ωB97M-V//r2SCAN+rVV10 predicts that the reaction ZnCl* + F* → Zn vacancy + ZnFCl(g) at a top Zn atom (originally bonded to 5 F) on ZnF2 (101) (periodic surface cell, 1.32 nm² in area) (remark: not checked against measurements) has an E_des of the etch product of 3.31 eV.
r2SCAN+rVV10 gives the reaction Al(NMe3)2* + 3 F* → Al vacancy + AlF3(NMe3)2(g) at a top Al atom (originally bonded to 6 F) on α-AlF3(01-12) at its sixfold site (1.92 nm² cell) (remark: not checked against measurements; a state may be metastable) an E_des of the etch product of 3.92 eV.
r2SCAN+rVV10 gives the reaction Zr(NH2)* + 3 F* → Zr vacancy + ZrF3(NH2)(g) at a top Zr atom (originally bonded to 6 F; already out on the surface, 6.4 Å from its lattice site) on fluorinated (-111) surface of monoclinic ZrO2 with 18.0 F atoms per nm² (for a reconstructed variant of the surface, lateral cell area 1.33 nm²) (remark: not checked against measurements; includes a rearrangement of the surface; the surface has many rebuilt forms, and lower ones may exist; the surface is metastable, as it has a lower form) an E_des of the etch product of 3.04 eV.
rev-vdW-DF2//r2SCAN+rVV10 predicts that the reaction Ga(CO)* + 3 F* → Ga vacancy + GaF3(CO)(g) at a top Ga atom (originally bonded to 5 F) on GaF3(01-12) at its fivefold site (periodic surface cell, 2.01 nm² in area) (remark: not checked against measurements) has an E_des of the etch product of 4.07 eV.
rev-vdW-DF2//r2SCAN+rVV10 gives the reaction Ti(HCOO)2* + 2 F* → Ti vacancy + TiF2(HCOO)2(g) at a top Ti atom (originally bonded to 4 O and 2 F) on fluorinated anatase TiO2(101) at an F density of 10.3 per nm² (periodic surface cell, 1.16 nm² in area) (remark: not checked against measurements) an E_des of the etch product of 2.90 eV.
ωB97M-V//r2SCAN+rVV10 predicts that the reaction InCl3(CO)2* + 3 H* (on O) → In vacancy holding 3 H + InCl3(CO)2(g) at a top In atom (originally bonded to 5 O) on bare bixbyite-type In2O3(111) (periodic surface cell, 1.78 nm² in area) (remark: not checked against measurements; a state may be metastable) has an E_des of the etch product of 2.79 eV.
r2SCAN+rVV10 gives the reaction CaBr2* → Ca vacancy + CaBr2(g) at a top Ca atom (originally bonded to 7 F) on CaF2 (111) (periodic surface cell, 1.52 nm² in area) (remark: not checked against measurements; a state may be metastable) an E_des of the etch product of 6.28 eV.
HSE06-D3(BJ)//r2SCAN+rVV10 gives the reaction La(HCOO)* + 2 Cl* → La vacancy + LaCl2(HCOO)(g) at a top La atom (originally bonded to 8 Cl) on LaCl3 (10-10) (periodic surface cell, 1.96 nm² in area) (remark: not checked against measurements) an E_des of the etch product of 5.18 eV.